Relaxed structures from a DFT study of Mn on Si's site at the 30° Shockley partial in Si (Fd-3m)

They can include metastable forms and reference structures, such as a clean host or a free molecule. Learned potentials proposed many of the starting structures, and made any amorphous part.

The defect in the dipole's cell (MnSi575, charge +1, net moment 3.4 μB), relaxed in r2SCAN:
576
Lattice="20.5541 -18.8822 0.9265 19.5229 18.8822 -0.7957 0 0 15.3992" pbc="T T T"
Si 11.996 9.028 -0.313
Si 27.568 9.822 -0.266
Si 16.499 5.888 -0.153
Si 25.383 6.667 -0.179
Si 25.363 9.017 -0.186
Si 14.236 9.808 -0.199
Si 14.265 12.175 -0.175
Si 21.013 2.744 -0.056
Si 16.548 3.531 -0.09
Si 23.221 3.535 -0.084
Si 23.17 5.886 -0.131
Si 18.724 6.667 -0.127
Si 18.707 9.024 -0.139
Si 20.931 9.806 -0.137
Si 20.941 12.164 -0.106
Si 23.16 12.949 -0.134
Si 16.505 12.951 -0.113
Si 23.196 15.307 -0.065
Si 16.566 15.311 -0.037
Si 18.805 16.108 -0.016
Si 12.376 -0.411 0.138
Si 14.548 0.389 0.063
Si 25.631 -2.667 0.207
Si 12.42 -2.779 0.263
Si 28.094 -6.628 0.427
Si 10.288 -6.036 0.434
Si 10.282 -3.727 0.434
Si 30.338 -5.839 0.515
Si 30.334 -3.451 0.466
Si 8.048 -6.728 0.554
Si 5.878 -2.771 0.669
Si 32.611 -2.723 0.842
Si 5.952 -0.39 0.847
Si 3.788 0.414 0.941
Si 39.552 -0.406 1.07
Si 37.359 0.399 1.126
Si 4.065 2.768 1.165
Si 6.332 3.535 1.243
Si 32.813 -0.383 1.289
Si 6.379 5.901 1.321
Si 33.103 3.592 1.437
Si 33.128 5.934 1.482
Si 8.628 6.651 1.521
Si 30.891 2.844 1.648
Si 28.7 6.712 1.608
Si 28.688 9.051 1.63
Si 10.883 9.838 1.586
Si 9.184 -0.624 1.714
Si 10.948 2.695 1.68
Si 13.136 5.879 1.682
Si 26.504 5.89 1.734
Si 15.359 9.029 1.739
Si 24.254 9.798 1.748
Si 24.342 2.748 1.842
Si 13.172 3.516 1.76
Si 26.545 3.535 1.784
Si 19.841 5.882 1.807
Si 15.367 6.667 1.758
Si 22.058 6.665 1.796
Si 22.038 9.018 1.785
Si 17.591 9.809 1.783
Si 24.255 12.148 1.774
Si 17.61 12.169 1.815
Si 19.839 12.954 1.828
Si 24.469 0.396 1.911
Si 17.676 2.745 1.858
Si 19.894 3.527 1.861
Si 19.891 15.312 1.903
Si 22.114 16.109 1.882
Si 28.787 -0.459 1.953
Si 15.592 -0.4 2.037
Si 22.264 -0.396 1.962
Si 11.244 0.369 2.035
Si 17.797 0.391 1.996
Si 17.966 -16.114 2.1
Si 20.191 -15.314 2.08
Si 20.167 -3.533 2.104
Mn 26.958 -3.456 2.08
Si 15.721 -2.754 2.124
Si 22.381 -2.749 2.092
Si 20.246 -12.954 2.154
Si 15.817 -12.165 2.207
Si 22.477 -12.165 2.17
Si 15.821 -9.813 2.231
Si 22.499 -9.8 2.198
Si 18.037 -9.028 2.193
Si 24.735 -9.008 2.247
Si 18.016 -6.674 2.178
Si 24.744 -6.628 2.224
Si 13.57 -5.907 2.241
Si 20.234 -5.888 2.166
Si 13.523 -3.553 2.19
Si 11.388 -9.068 2.349
Si 9.169 -2.883 2.325
Si 30.859 0.573 2.259
Si 29.206 -9.847 2.409
Si 11.374 -6.73 2.37
Si 27.006 -5.875 2.378
Si 29.241 -2.782 2.423
Si 31.462 -6.663 2.476
Si 6.943 -5.957 2.498
Si 6.96 -3.618 2.545
Si 33.71 -5.91 2.67
Si 7.256 0.369 2.696
Si 33.758 -3.546 2.75
Si 36.022 -2.775 2.821
Si 2.717 -0.404 2.859
Si 0.525 0.402 2.914
Si 36.286 -0.419 3.042
Si 34.117 0.381 3.138
Si 7.477 2.71 3.151
Si 34.198 2.76 3.312
Si 32.027 6.71 3.426
Si 9.747 3.435 3.536
Si 29.79 3.703 3.539
Si 9.753 5.827 3.481
Si 29.788 6.014 3.542
Si 11.997 9.028 3.54
Si 11.989 6.648 3.581
Si 27.583 9.807 3.583
Si 14.314 2.736 3.726
Si 27.652 2.755 3.708
Si 16.493 5.884 3.699
Si 23.181 5.884 3.718
Si 18.719 6.665 3.724
Si 25.394 6.67 3.667
Si 18.706 9.024 3.711
Si 25.369 9.021 3.662
Si 14.235 9.811 3.655
Si 20.93 9.808 3.713
Si 14.26 12.18 3.684
Si 20.946 12.166 3.742
Si 16.5 12.954 3.744
Si 23.168 12.951 3.714
Si 27.693 0.384 3.84
Si 21.023 2.743 3.794
Si 16.541 3.526 3.763
Si 23.231 3.529 3.766
Si 16.554 15.314 3.826
Si 23.217 15.31 3.78
Si 18.792 16.108 3.841
Si 18.951 -0.395 3.911
Si 25.523 -0.416 3.873
Si 14.435 0.386 3.945
Si 21.156 0.39 3.886
Si 21.277 -16.112 4
Si 16.881 -15.316 4.047
Si 23.518 -15.317 4.022
Si 16.843 -3.54 4.048
Si 23.529 -3.54 4.031
Si 19.05 -2.749 4.019
Si 12.222 -0.428 4.045
Si 16.918 -12.959 4.114
Si 23.579 -12.956 4.098
Si 19.138 -12.171 4.087
Si 19.148 -9.813 4.115
Si 21.373 -9.03 4.118
Si 21.355 -6.673 4.099
Si 16.903 -5.893 4.103
Si 23.582 -5.893 4.129
Si 12.412 -2.775 4.12
Si 25.758 -2.768 4.078
Si 25.82 -12.179 4.162
Si 12.508 -9.839 4.245
Si 25.851 -9.809 4.185
Si 14.713 -9.032 4.165
Si 14.692 -6.682 4.155
Si 28.1 -9.06 4.322
Si 28.131 -6.687 4.293
Si 10.245 -5.916 4.291
Si 10.222 -3.555 4.298
Si 8.046 -6.728 4.405
Si 30.364 -5.86 4.381
Si 30.438 -3.475 4.362
Si 5.918 -2.79 4.511
Si 6.131 -0.427 4.634
Si 32.692 -2.742 4.7
Si 3.924 0.395 4.745
Si 30.927 0.593 4.716
Si 32.988 -0.403 5.041
Si 39.492 -0.406 4.958
Si 37.296 0.396 5.027
Si 4.083 2.759 5.004
Si 6.345 3.524 5.077
Si 6.386 5.893 5.163
Si 33.131 3.606 5.257
Si 33.139 5.944 5.327
Si 30.931 2.849 5.37
Si 8.635 6.638 5.374
Si 10.885 9.831 5.444
Si 10.919 2.682 5.545
Si 13.126 5.869 5.536
Si 28.698 6.714 5.504
Si 28.688 9.052 5.503
Si 13.155 3.501 5.615
Si 26.544 3.538 5.633
Si 26.5 5.892 5.59
Si 15.36 6.66 5.609
Si 22.061 6.664 5.641
Si 15.357 9.023 5.589
Si 22.037 9.017 5.633
Si 17.59 9.805 5.633
Si 24.253 9.795 5.596
Si 24.251 12.145 5.628
Si 28.984 -0.373 5.695
Si 17.681 2.746 5.704
Si 24.346 2.737 5.693
Si 19.897 3.528 5.707
Si 19.843 5.883 5.654
Si 17.614 12.165 5.663
Si 19.842 12.954 5.675
Si 19.898 15.312 5.747
Si 22.125 16.109 5.723
Si 15.627 -0.401 5.842
Si 22.246 -0.404 5.839
Si 17.824 0.393 5.817
Si 24.446 0.378 5.809
Si 20.181 -15.317 5.937
Si 22.397 -2.755 5.95
Si 17.953 -16.116 5.96
Si 20.237 -12.958 6.007
Si 22.467 -12.171 6.022
Si 22.49 -9.81 6.048
Si 18.04 -9.026 6.044
Si 18.015 -6.672 6.031
Si 20.234 -5.891 6.018
Si 13.529 -3.557 6.038
Si 20.177 -3.537 5.951
Si 26.936 -3.525 6.039
Si 15.727 -2.755 5.965
Si 11.085 0.35 5.984
Si 15.826 -12.158 6.052
Si 15.824 -9.808 6.081
Si 24.724 -9.03 6.098
Si 24.721 -6.667 6.07
Si 13.575 -5.91 6.083
Si 11.388 -9.071 6.173
Si 11.378 -6.734 6.171
Si 26.96 -5.888 6.161
Si 29.17 -2.701 6.152
Si 29.212 -9.866 6.27
Si 31.466 -6.671 6.343
Si 9.141 -2.873 6.302
Si 6.936 -5.959 6.352
Si 6.941 -3.622 6.423
Si 33.708 -5.906 6.536
Si 33.768 -3.54 6.638
Si 7.088 0.398 6.649
Si 36.017 -2.767 6.695
Si 2.779 -0.403 6.656
Si 0.584 0.401 6.724
Si 36.155 -0.401 6.942
Si 9.138 -0.62 6.958
Si 7.447 2.727 7.022
Si 33.946 0.421 7.053
Si 34.159 2.782 7.172
Si 9.747 5.827 7.34
Si 32.031 6.712 7.273
Si 9.731 3.44 7.396
Si 29.853 3.536 7.376
Si 29.832 5.898 7.385
Si 11.986 6.645 7.435
Si 11.998 9.023 7.394
Si 27.568 9.821 7.432
Si 16.498 5.889 7.547
Si 25.384 6.666 7.519
Si 25.363 9.016 7.512
Si 14.237 9.805 7.505
Si 14.268 12.172 7.534
Si 27.85 0.412 7.632
Si 14.327 2.737 7.571
Si 21.017 2.74 7.642
Si 27.661 2.759 7.553
Si 16.546 3.532 7.609
Si 23.228 3.524 7.613
Si 23.173 5.879 7.565
Si 18.723 6.668 7.572
Si 18.707 9.025 7.561
Si 20.93 9.809 7.561
Si 20.941 12.166 7.594
Si 23.16 12.949 7.566
Si 16.507 12.951 7.591
Si 23.195 15.307 7.635
Si 25.637 -0.402 7.711
Si 21.118 0.385 7.747
Si 16.574 15.31 7.675
Si 18.81 16.107 7.69
Si 21.289 -16.113 7.843
Si 12.373 -0.41 7.837
Si 18.912 -0.398 7.771
Si 14.546 0.389 7.761
Si 16.861 -15.318 7.903
Si 23.529 -15.32 7.862
Si 23.583 -12.96 7.942
Si 19.132 -12.173 7.939
Si 21.358 -6.672 7.95
Si 16.839 -3.538 7.897
Si 23.537 -3.535 7.893
Si 19.049 -2.751 7.866
Si 25.767 -2.751 7.93
Si 16.91 -12.96 7.967
Si 25.825 -12.19 8.008
Si 19.148 -9.815 7.966
Si 25.848 -9.82 8.034
Si 14.708 -9.035 8.015
Si 21.373 -9.031 7.969
Si 14.682 -6.684 8.007
Si 16.894 -5.892 7.954
Si 23.586 -5.893 7.977
Si 12.416 -2.778 7.96
Si 12.494 -9.823 8.095
Si 28.094 -6.661 8.119
Si 10.288 -6.036 8.133
Si 10.279 -3.728 8.132
Si 28.088 -9.041 8.159
Si 30.33 -5.839 8.217
Si 30.334 -3.447 8.165
Si 8.048 -6.729 8.252
Si 5.878 -2.771 8.369
Si 32.607 -2.72 8.543
Si 5.952 -0.39 8.547
Si 3.786 0.413 8.641
Si 39.553 -0.406 8.771
Si 37.361 0.398 8.827
Si 4.064 2.768 8.865
Si 6.331 3.534 8.944
Si 32.823 -0.379 8.99
Si 6.377 5.899 9.022
Si 33.114 3.606 9.137
Si 33.134 5.945 9.183
Si 8.626 6.651 9.224
Si 28.702 6.713 9.306
Si 28.689 9.051 9.329
Si 10.878 9.84 9.287
Si 9.183 -0.624 9.414
Si 10.947 2.694 9.382
Si 30.906 2.868 9.352
Si 13.136 5.877 9.383
Si 26.505 5.893 9.433
Si 15.36 9.027 9.442
Si 24.255 9.797 9.446
Si 24.349 2.744 9.538
Si 13.172 3.514 9.461
Si 26.549 3.539 9.483
Si 19.841 5.883 9.504
Si 15.367 6.665 9.459
Si 22.057 6.668 9.487
Si 22.038 9.02 9.48
Si 17.592 9.808 9.484
Si 24.256 12.147 9.473
Si 17.613 12.168 9.517
Si 19.84 12.954 9.529
Si 28.829 -0.383 9.645
Si 24.477 0.388 9.618
Si 17.675 2.745 9.554
Si 19.893 3.527 9.556
Si 19.895 15.312 9.607
Si 22.117 16.109 9.584
Si 15.589 -0.4 9.733
Si 22.27 -0.4 9.662
Si 11.243 0.368 9.736
Si 17.795 0.392 9.691
Si 17.965 -16.115 9.801
Si 20.189 -15.318 9.781
Si 20.177 -3.534 9.799
Si 15.716 -2.754 9.816
Si 22.397 -2.753 9.798
Si 20.242 -12.96 9.854
Si 15.822 -12.159 9.907
Si 22.471 -12.175 9.87
Si 15.823 -9.809 9.931
Si 22.489 -9.815 9.898
Si 18.039 -9.026 9.893
Si 24.721 -9.036 9.946
Si 18.017 -6.672 9.877
Si 24.711 -6.673 9.923
Si 13.57 -5.907 9.94
Si 20.235 -5.889 9.866
Si 13.519 -3.554 9.885
Si 26.902 -3.525 9.91
Si 11.388 -9.068 10.048
Si 26.942 -5.887 10.013
Si 9.168 -2.883 10.025
Si 29.127 -2.707 10.017
Si 30.89 0.609 9.967
Si 29.201 -9.848 10.114
Si 11.374 -6.73 10.069
Si 31.452 -6.659 10.177
Si 6.944 -5.957 10.197
Si 6.96 -3.618 10.244
Si 33.702 -5.907 10.371
Si 7.255 0.369 10.396
Si 33.745 -3.543 10.453
Si 36.014 -2.774 10.525
Si 2.718 -0.404 10.56
Si 0.526 0.402 10.615
Si 36.29 -0.42 10.744
Si 34.123 0.38 10.84
Si 7.476 2.71 10.852
Si 34.198 2.761 11.014
Si 32.028 6.713 11.126
Si 9.746 3.437 11.238
Si 29.791 3.713 11.242
Si 9.752 5.829 11.182
Si 29.787 6.021 11.243
Si 11.995 9.029 11.238
Si 11.988 6.648 11.28
Si 27.583 9.807 11.282
Si 14.315 2.735 11.425
Si 27.651 2.765 11.412
Si 16.494 5.883 11.398
Si 23.177 5.894 11.409
Si 18.72 6.664 11.423
Si 25.394 6.671 11.367
Si 18.708 9.023 11.41
Si 25.37 9.021 11.361
Si 14.233 9.812 11.354
Si 20.932 9.807 11.411
Si 14.257 12.181 11.381
Si 20.948 12.165 11.442
Si 16.498 12.954 11.443
Si 23.17 12.95 11.414
Si 27.693 0.399 11.539
Si 21.02 2.747 11.487
Si 16.541 3.525 11.461
Si 23.225 3.545 11.45
Si 16.552 15.314 11.525
Si 23.22 15.31 11.481
Si 18.79 16.108 11.542
Si 18.945 -0.393 11.605
Si 25.516 -0.394 11.595
Si 14.435 0.385 11.644
Si 21.148 0.394 11.579
Si 21.276 -16.112 11.701
Si 16.882 -15.315 11.748
Si 23.518 -15.317 11.723
Si 16.832 -3.54 11.738
Si 23.518 -3.536 11.75
Si 19.034 -2.748 11.703
Si 12.222 -0.429 11.744
Si 16.918 -12.958 11.815
Si 23.577 -12.957 11.799
Si 19.138 -12.171 11.787
Si 19.147 -9.814 11.816
Si 21.371 -9.03 11.819
Si 21.351 -6.673 11.802
Si 16.902 -5.893 11.802
Si 23.577 -5.893 11.831
Si 12.412 -2.775 11.819
Si 25.74 -2.741 11.795
Si 25.819 -12.181 11.864
Si 12.509 -9.837 11.945
Si 25.845 -9.813 11.887
Si 14.713 -9.031 11.865
Si 14.692 -6.682 11.854
Si 28.084 -9.03 12.01
Si 28.089 -6.648 11.973
Si 10.245 -5.916 11.99
Si 10.222 -3.555 11.997
Si 30.335 -3.454 12.015
Si 8.046 -6.728 12.105
Si 30.331 -5.841 12.064
Si 5.92 -2.79 12.211
Si 6.132 -0.427 12.334
Si 32.624 -2.738 12.373
Si 3.925 0.396 12.445
Si 30.931 0.605 12.423
Si 32.983 -0.408 12.736
Si 39.493 -0.406 12.66
Si 37.297 0.396 12.729
Si 4.084 2.761 12.705
Si 6.346 3.526 12.778
Si 6.386 5.896 12.864
Si 33.131 3.608 12.958
Si 33.14 5.945 13.028
Si 30.929 2.858 13.074
Si 8.631 6.654 13.07
Si 10.879 9.841 13.136
Si 10.92 2.682 13.245
Si 13.127 5.869 13.234
Si 28.697 6.717 13.206
Si 28.688 9.055 13.204
Si 13.157 3.501 13.314
Si 26.539 3.54 13.337
Si 26.5 5.894 13.293
Si 15.361 6.659 13.308
Si 22.06 6.665 13.339
Si 15.357 9.023 13.287
Si 22.038 9.017 13.332
Si 17.591 9.804 13.332
Si 24.254 9.795 13.296
Si 24.251 12.145 13.328
Si 28.981 -0.364 13.396
Si 17.681 2.746 13.402
Si 24.327 2.775 13.382
Si 19.897 3.529 13.405
Si 19.843 5.883 13.353
Si 17.614 12.164 13.361
Si 19.843 12.952 13.374
Si 19.899 15.31 13.445
Si 22.125 16.109 13.422
Si 15.627 -0.401 13.541
Si 22.228 -0.392 13.532
Si 17.823 0.393 13.515
Si 24.413 0.435 13.486
Si 20.181 -15.316 13.638
Si 20.138 -3.534 13.638
Si 22.339 -2.747 13.627
Si 17.954 -16.116 13.661
Si 20.237 -12.958 13.707
Si 22.467 -12.169 13.723
Si 22.49 -9.808 13.749
Si 18.039 -9.026 13.745
Si 18.014 -6.673 13.732
Si 20.23 -5.888 13.719
Si 13.529 -3.557 13.737
Si 15.726 -2.755 13.662
Si 11.087 0.349 13.684
Si 15.826 -12.157 13.753
Si 15.823 -9.808 13.781
Si 24.723 -9.025 13.798
Si 24.716 -6.661 13.774
Si 13.575 -5.91 13.783
Si 26.884 -3.487 13.782
Si 11.388 -9.071 13.874
Si 11.378 -6.733 13.871
Si 26.944 -5.855 13.868
Si 29.134 -2.692 13.862
Si 29.202 -9.841 13.961
Si 31.453 -6.66 14.025
Si 9.143 -2.873 14.003
Si 6.937 -5.96 14.052
Si 6.944 -3.622 14.124
Si 33.697 -5.901 14.226
Si 33.736 -3.534 14.312
Si 7.09 0.398 14.349
Si 35.998 -2.766 14.383
Si 2.779 -0.403 14.356
Si 0.585 0.402 14.425
Si 36.152 -0.402 14.64
Si 9.139 -0.62 14.658
Si 7.448 2.728 14.721
Si 33.94 0.414 14.751
Si 34.155 2.776 14.871
Si 9.746 5.833 15.033
Si 32.028 6.71 14.974
Si 9.732 3.444 15.093
Si 29.844 3.535 15.078
Si 29.828 5.897 15.086
Si 11.985 6.649 15.131
Si 27.83 0.392 15.335
Si 14.329 2.736 15.271
Si 27.656 2.745 15.258
Si 25.587 -0.351 15.366
Si 21.11 0.39 15.446
Si 21.291 -16.111 15.543
Si 18.907 -0.396 15.471
Si 16.858 -15.32 15.603
Si 23.53 -15.317 15.563
Si 23.585 -12.956 15.642
Si 19.132 -12.172 15.639
Si 16.833 -3.537 15.599
Si 23.463 -3.516 15.553
Si 19.039 -2.75 15.567
Si 16.909 -12.961 15.667
Si 25.827 -12.182 15.709
Si 19.149 -9.814 15.666
Si 25.85 -9.809 15.734
Si 14.707 -9.036 15.716
Si 21.373 -9.025 15.67
Si 14.681 -6.685 15.707
Si 21.363 -6.667 15.652
Si 16.892 -5.892 15.655
Si 23.588 -5.871 15.678
Si 12.493 -9.825 15.795
Si 28.086 -9.023 15.861
